Calculated properties

- Cd$_{2}$MgO$_{4}$Zn [No. 74], substitutional Li on the Zn site: HSE06 (remark: further charges may be stable) transition level above valence band (0/-1) 0.03 eV, transition level below conduction band (0/-1) 1.89 eV
- MoSeS [P-3m1], F on Se's site: HSE06 transition level above valence band (+1/0) 0.29 eV, transition level below conduction band (+1/0) 1.00 eV
- MgO$_{4}$Zn$_{3}$ [No. 8], substitutional F on the O site, Wyckoff site 2a, x = 0.56, y = 0, z = 0.22: HSE06 transition level above valence band (+1/0) 3.02 eV, transition level below conduction band (+1/0) 0.05 eV
- O$_{8}$Te$_{3}$Zn$_{2}$ [No. 15], vacancy on the O sublattice, on the 8f position with (x, y, z) = (0.08, 0.09, 0.35): r2SCAN with HSE06 band edges (remark: further charges may be stable) transition level above valence band (+2/0) 2.18 eV, transition level below conduction band (+2/0) 2.57 eV
- alpha-quartz O$_{2}$Si, S–Hf defect pair ($\mathrm{S_{O}}$–$\mathrm{Hf_{Si}}$): PBE0 (remark: Hf_Si–S_O(+3) may not be converged; the host may rearrange around Hf_Si–S_O(+2)) transition level above valence band (+3/+2) 1.22 eV
- NdEr3S6 [P21/m], Mg on Er's site, site 2e at 0.16 0.25 0.59: HSE06 (remark: 4f levels left out) transition level above valence band (+1/-1) 0.25 eV, transition level below conduction band (+1/-1) 1.55 eV
- BaN$_{6}$ [No. 11], substitutional O on the N site, 2e (0.78, 0.25, 0.58): DD-RSH-CAM transition level above valence band (+1/0) 3.00 eV, transition level below conduction band (+1/0) 3.85 eV, transition level above valence band (0/-1) 4.38 eV, transition level below conduction band (0/-1) 2.47 eV, transition level above valence band (-1/-2) 5.97 eV, transition level below conduction band (-1/-2) 0.88 eV
- cuprite Cu$_{2}$O, vacancy–Cl defect pair ($\mathrm{V_{Cu}}$–$\mathrm{Cl_{O}}$): r2SCAN transition level above valence band (0/-1) 0.79 eV
- Cd$_{2}$Hg$_{2}$MgSe$_{5}$ [No. 119], vacancy on the Se sublattice, crystallographic site 2c, frac. coords. [0, 0.5, 0.25]: r2SCAN+rVV10 with HSE06 band edges transition level above valence band (+2/0) 0.56 eV, transition level below conduction band (+2/0) 0.41 eV
- La2Cu2O2TeS [P4mm], Te vacancy: HSE06 transition level above valence band (+2/0) 0.47 eV, transition level below conduction band (+2/0) 1.84 eV
- CuPt-ordered AlAs$_{2}$Ga, substitutional Mg on the Ga site: DD-RSH-CAM transition level above valence band (0/-1) 0.04 eV, transition level below conduction band (0/-1) 1.88 eV
- Sc3In3ZrSe8 [R-3m], In vacancy: r2SCAN+rVV10 with HSE06 band edges (remark: Its formation energy is below zero at every Fermi level, so either the crystal takes up this defect in bulk, or a competing phase that would limit it isn't listed) transition level above valence band (0/-1) 0.00 eV, transition level below conduction band (0/-1) 0.29 eV
- LiNbO3-type GeO$_{3}$Zn [No. 161], H at an interstitial site: r2SCAN with HSE06 band edges transition level above valence band (+1/0) 3.67 eV, transition level below conduction band (+1/0) 0.01 eV
- O$_{9}$P$_{2}$Te$_{2}$ [No. 9], substitutional Mn on the Te site, Wyckoff site 4a, x = 0.03, y = 0.47, z = 0.06: HSE06 transition level above valence band (-2/-3) 4.72 eV, transition level below conduction band (-2/-3) 0.35 eV
- B1 LaP, substitutional vanadium on the La site: r2SCAN+rVV10 with HSE06 band edges (remark: further charges may be stable) transition level above valence band (+2/+1) 0.06 eV, transition level below conduction band (+2/+1) 0.07 eV
- O$_{4}$Sc$_{2}$Sr [No. 62], substitutional N on the O site, crystallographic site 4c, frac. coords. [0.29, 0.25, 0.84]: r2SCAN with HSE06 band edges transition level above valence band (0/-1) 1.91 eV, transition level below conduction band (0/-1) 3.24 eV